Calculated properties

monoclinic Ga2O3, Be(i), ground-state configuration along the migration path / HSE06 hybrid DFT (remark: not checked against measurements) / relaxation volume (charge +2, Fermi level at the valence band top): 3.8 Å³ / relaxation volume (charge +2, Fermi level at the conduction band bottom): 18.7 Å³
the gas-phase dissociative electron attachment e⁻ + Si(OH)(OtBu)3 → Si(OtBu)3 + OH⁻ / ωB97M-V//ωB97X-D3(BJ) (remark: not checked against measurements) / thermochemical threshold energy at 0 K: 4.29 eV